1. Li3ZnGa (P21/m): r²SCAN colour CIELAB (L*) 72, colour CIELAB (a*) -1, colour CIELAB (b*) 1, colour CIELAB (C*) 1
2. Rb2BaCu2H6 (C2/m): r²SCAN formation energy -0.2 eV per atom
3. KPt(PO₄)₂ (P3̄): r²SCAN Curie temperature 33 K, mean field temperature 72 K, Curie Weiss temperature 72 K, magnon bandwidth 64 meV
4. BaAu2F12 (P-4m2): r2SCAN+rVV10 electron mass (in the ab plane) 2.5 m_e, electron mass (along c) 0.94 m_e
5. Sr₈NiRh₂ (P1̄): r²SCAN nearest neighbours (Rh–Rh) 2.64 Å, nearest neighbours (Sr–Rh) 2.91 Å, nearest neighbours (Sr–Ni) 2.93 Å
6. ZrTi₄Co₅ (P4/mmm): r²SCAN field gradient Vzz (Zr) -3.84 ×10²¹ V/m², field gradient's asymmetry (Zr) 0.00, quadrupole coupling size (Zr) 16.4 MHz, highest NQR line (Zr) 4.91 MHz
7. MoCrAl (I4mm): r²SCAN nearest neighbours (Mo–Cr) 2.55 Å, nearest neighbours (Cr–Al) 2.69 Å
8. ZrNbMn (Imma): r²SCAN elastic constant (C11) 196 GPa, elastic constant (C12) 78.9 GPa, elastic constant (C13) 71.3 GPa, elastic constant (C22) 215 GPa, elastic constant (C23) 76.5 GPa, elastic constant (C33) 177 GPa
9. La₄AsS₃ (I4/mmm): r2SCAN+rVV10 resistivity times mean free path along worst axis 16.6 ×10⁻¹⁶ Ω m²
10. Ba₂(Se₂O₅)(SeO₃) (P1̄): r²SCAN distance to the next valence band 0.00 eV
11. Cs₃NpF₆ (C2/m): r2SCAN+U nearest neighbours (Np–F) 2.32 Å, nearest neighbours (Cs–F) 2.91 Å
12. Cs₃La₃UTe₈ (R3̄m): r2SCAN+rVV10 field gradient Vzz (Cs) -7.93 ×10²¹ V/m², field gradient's asymmetry (Cs) 0.35, quadrupole coupling size (Cs) 0.658 MHz, highest NQR line (Cs) 0.139 MHz, field gradient Vzz (La) 3.06 ×10²¹ V/m², field gradient's asymmetry (La) 0.10